First-principles data

| crystal | symmetry | case | method | remark | result |
|---|---|---|---|---|---|
| Si(nPr)(OMe)3 adsorbed on amorphous SiO2 with 2.1 OSiMe3 and 2.1 OH per nm² | - | coverage 0.69 per nm², intact | ωB97M-V//r2SCAN+rVV10 | not checked against measurements; one small patch, and a learned potential made the glass; the surface is metastable, as it has a lower form | adsorption energy E_ads (negative = exothermic) -0.95 eV |
| Ru(dmpd)2 adsorbed on Ru(0001) | - | dmpd: 2,4-dimethylpentadienyl | RPBE//rev-vdW-DF2 | the same calculation in rev-vdW-DF2 missed its lab check | E_ads (negative if bound) 0.91 eV; ΔEf (vs. Ru(s), CH4(g), H2(g)) 17.15 eV |
| amorphous 4:1:1 indium-gallium-zinc oxide | - | O atom (bonded to 3 In and 1 Ga; to 2 In and 1 Ga without the defect; 3.05 Å from the defect) at an O vacancy holding one H (charge -1; as H on metal; the missing O was bonded to 4 In; nearest metals In at 1.8 Å, In at 2.0 Å, In at 2.6 Å, In at 2.8 Å and In at 3.4 Å) | r2SCAN | not checked against measurements; a learned potential made the glass; it may ionize in a larger cell; metals trap two of the electrons, and in HSE06 such forms are almost never as stable as charge +1; without the cell's charged background, about 0.2 eV higher per unit of positive charge; with the core hole its sign may differ | initial-state O 1s binding energy relative to the average for oxygen in the defect-free film 0.46 eV; initial-state O 1s core-level binding energy shift relative to the same atom in the defect-free structure 0.31 eV |
| Cu self-diffusion along the Σ3 (111)[1-10] symmetric tilt grain boundary in fcc Cu | - | - | r2SCAN | this method missed its lab check | V_Cu formation energy 1.17 eV; formation energy E_f of the Cu self-interstitial defect 3.47 eV |
| Sb2 cluster on defective freestanding 1L-MoS2, with 1 of every 16 top-face S atoms missing | - | lowest form found, unreacted with the surface | r2SCAN+rVV10 | this method missed its lab check; each separated part has a vacancy of its own | energy released per atom when isolated adatoms aggregate into the cluster (positive if exothermic) -0.83 eV; dissociation energy for loss of one atom as an isolated adatom -1.67 eV |
| alpha-Al2O3 | R-3c | Cu on Al's site, charge +1, spin 1/2, about C1 symmetry, nucleus: Cu with 6 O at 1.86 to 1.99 Å, part of the defect and with the most spin | PBEsol on HSE06 geometries | transition-metal guests' couplings missed their lab check; much of the isotropic part may be the PAW potential's error; the orbital term is left out, and may be large | A_iso(⁶³Cu) -181 MHz |
| monoclinic hafnium dioxide | P2_1/c | Mg substituting for Hf next to an O vacancy (Mg_Hf–V_O), in its lowest form at each charge | HSE06 | the supercell may bias an open shell's anisotropy; not checked against measurements | minimum eigenvalue of the elastic dipole tensor P(q = -1), electron chemical potential at the VBM (positive for a defect that expands the host) -5.2 eV; intermediate principal double-force moment of the defect (elastic dipole, positive = expansive), charge -1, Fermi level at the top of the valence band -4.0 eV; maximum eigenvalue of the elastic dipole tensor Pij for q = -1 and EF = E_VBM (positive = expansive) 2.8 eV |
| clean Mo(110) | - | imidazole adsorbed, 1.12 nm² cell, gas at 10 Pa | transition-state theory on r2SCAN+rVV10 | - | log10 of the equilibrium fractional coverage of the molecular (non-dissociated) precursor state at 250 °C, ignoring its reactions 0.0 |
| a-InGaZnO4 model prepared by cooling at 270 K/ps | - | In atom (bonded to 6 O; 2.91 Å from the defect) at interstitial H (charge +1; as a hydroxyl; nearest metals Zn at 2.4 Å, In at 2.6 Å, Ga at 2.6 Å, In at 2.8 Å and In at 2.9 Å) | LAK on r2SCAN geometries | such values missed their lab check, which had only other elements; a learned potential made the glass | QCC C_Q for In-115 -160 MHz |
| Si_Hf substitutional defect in the TaN(001)/m-HfO2(001)/TaN(001) heterostructure | - | 2.5 Å from the electrode's outer plane at interface 1, at a site bonded to 1 N + 6 O, 7.5×10¹³ per cm² | HSE06 | one site in one model; includes a wider rearrangement of the stack; only its sign was checked against measurements | change in electron barrier height, ΔΦB,n (positive = higher EWF) 0.09 eV |
| MgO:Be (rock salt, 2 Be_Mg in 16 f.u.) | - | one quasi-random cell, (001) film at -2% biaxial strain, space group P1, pseudocubic axes a ≤ b, single domain at 0 K and fixed strain | PBEsol | not checked against measurements; r2SCAN+rVV10 misses the rise in permittivity seen in real (Be,Mg)O films | effective out-of-plane k value over ±1 MV/cm 12.1; out-of-plane induced polarization at 1 MV/cm (stiffer sense) 0.98 μC/cm²; energy-storage density W at 1 MV/cm normal to the film in the stiffer sense 0.49 J/cm³ |
| amorphous In2O3 | - | O atom (bonded to 3 In; 1.81 Å from the defect) at interstitial H (charge -1; as a hydroxyl; nearest metals In at 2.6 Å, In at 2.7 Å, In at 3.0 Å, In at 3.2 Å and In at 3.2 Å) | LAK on r2SCAN geometries | such values missed their lab check; a learned potential made the glass; it may ionize in a larger cell; metals trap two of the electrons, and in HSE06 such forms are almost never as stable as charge +1; includes a lasting rearrangement of the glass; the sign means little, as η is near 1 | ¹⁷O quadrupole coupling C_Q (eQV_zz/h) -2.32 MHz |